{"compound": "IrV3Zr2", "space_group": "R-3m", "method": "MACE-MPA-0 (machine-learned potential)", "C44 [GPa]": 57.48, "Hill-averaged Poisson ratio": 0.355, "polycrystalline longitudinal sound velocity [km s⁻¹]": 5.239, "vt (polycrystal) [km s⁻¹]": 2.485, "Debye temperature from elastic constants [K]": 326.1}
{"compound": "Pb4SSeTe2", "space_group": "P3m1", "method": "GGA-PBEsol", "C44 [GPa]": 9.80}
{"compound": "Cd5Be3S8", "space_group": "R3m", "method": "PET-MAD-S 1.6 (machine-learned potential)", "C44 [GPa]": 18.22, "Hill-averaged Poisson ratio": 0.356, "polycrystalline longitudinal sound velocity [km s⁻¹]": 4.750, "vt (polycrystal) [km s⁻¹]": 2.248, "Debye temperature from elastic constants [K]": 273.0}
{"compound": "Al3Ga2CuMg3", "space_group": "P-62m", "method": "SevenNet-0 (machine-learned potential)", "C44 [GPa]": 12.54, "Hill-averaged Poisson ratio": 0.399, "polycrystalline longitudinal sound velocity [km s⁻¹]": 4.716, "vt (polycrystal) [km s⁻¹]": 1.937, "Debye temperature from elastic constants [K]": 248.7}